Simulation summary

Compound; Symmetry; Case; Theory; Remark; Result
Ca2Rh2Hg; Immm, No. 71; -; optB88-vdW; doubtful: it includes the strain energy of another functional's geometry; formation enthalpy -0.49 eV per atom
AuC2N3; Cmcm, No. 63; -2.4% biaxial strain in the (001) plane; r2SCAN+rVV10; -; atomic volume 12.9 Å3/atom
HgSnGaF6; P3, No. 143; -; rVV10; -; bulk modulus 29 GPa
Ca2GeSe4; Ama2; -; DFT-PBEsol; -; Debye temperature Θ_D from the average sound velocity 217.8 K
Sc4CS3; I4/mmm, No. 139; -; DFT (LDA); -; computed bandgap 0.00 eV
Mg2CdHgZn2Te6; P2; +2.4% biaxial strain in the (001) plane; DFT-PBEsol; -; atomic volume 28.9 Å3/atom
HfNi2B2; I4/mmm; -; DFT-PBEsol; -; formation enthalpy -0.71 eV per atom
GaSb2BP4; Pm, No. 6; -; DFT-r2SCAN; -; "crystal density 4.153 g cm⁻³; mean nearest-neighbour distance 2.214 angstrom; a-axis lattice constant 5.106 angstrom; b-axis lattice constant 3.637 angstrom; c-axis lattice parameter 9.740 angstrom; lattice parameter β (conventional cell) 98.06 degrees"
Mg5SSe4; I4/mmm; -1.5% biaxial strain in the (001) plane; DFT-HSE06; -; computed E_g^dir 3.171 eV
In4GaP3As2; R3m, No. 160; +3% uniaxial strain along [11-20], other dimensions held; N12; -; "E_strain 7.557 meV per atom; tension-positive uniaxial stress 3.224 GPa"
HfIr2In; P4/mmm, No. 123; -; rMS-RPBEl; -; "average DOS within approximately ±0.2 eV of the Fermi level 0.311 states/eV per atom; ⟨v_F⟩ 6.310 10⁵ m/s"
PdPbF6; R-3m; -; DFT-HSE06; -; computed E_g^dir 3.784 eV